{"formula": "rhombohedral BaTiO₃", "case": "Mo_Ba defect", "xc": "r²SCAN", "remark": "this charge state isn't settled", "nearest-neighbor Mo-O distance (charge state +4) [Å]": 1.65, "off-centre displacement of the Mo atom at charge +4 [Å]": 1.16, "nearest-neighbor Mo-O distance (charge state +3) [Å]": 1.64, "off-centre displacement of the Mo atom at charge +3 [Å]": 1.08, "nearest-neighbor Mo-O distance (charge state +2) [Å]": 1.99, "off-centre displacement of the Mo atom at charge +2 [Å]": 1.07}